ordered Ga₀.₈₇₅In₀.₁₂₅P [P3m1, trigonal] by DFT (PBEsol) -> heat of formation -0.36 eV/atom
HfAgSn [P-62m] by PET-OMAD-S (machine-learned potential) -> G_VRH 27.80 GPa, E_Hill 76.88 GPa, single-crystal elastic constant C11 129.9 GPa, single-crystal elastic constant C12 88.31 GPa, single-crystal elastic constant C13 104.2 GPa, single-crystal elastic constant C33 138.1 GPa